DFT results

RPA@r2SCAN run on orthorhombic Ni2W in Cmcm finished: ΔHf = 0.0 eV per atom
SOGGA run on tetragonal PbSn4 in I4/m (remark: doubtful) finished: D(E) averaged from about 0.2 eV below to about 0.2 eV above EF = 0.469 states/eV per atom
DFT-r2SCAN run on CoPdSi in F-43m, on the lattice of IrPdSi finished: D(E) averaged from about 0.2 eV below to about 0.2 eV above EF = 0.558 states/eV per atom, average electron speed at the Fermi level = 4.896 10⁵ m/s, spin polarisation of the electronic states near the Fermi level = -58.00 %, largest atomic spin magnetic moment = 0.572 μB, direction-averaged ωp = 5.340 eV, direction-averaged ρλ = 10.32 10⁻¹⁶ Ω m²
r2SCAN+D3(BJ) run on rhombohedral Sn2ZrS3Se3 in R3 finished: lowest ω_opt(Γ) (< 0 if imaginary) = 63.68 1/cm